An In atom (bonded to 5 O; 3.92 Å from the defect) at an O vacancy (charge 0; the missing O was bonded to 2 In and 1 Zn; nearest metals Zn at 1.7 Å, In at 1.9 Å, In at 2.4 Å, Zn at 2.9 Å and Zn at 3.1 Å) in InGaZnO$_{4}$ quenched into the amorphous state at 270 K ps⁻¹ was studied in r²SCAN (remark: not checked against measurements; a learned potential made the glass; with the core hole its sign may differ), where its initial-state In 1s core-level binding energy shift relative to the In average in the defect-free film equals 0.29 eV and its initial-state In 1s core-level binding energy shift relative to the same atom in the defect-free structure equals 0.15 eV.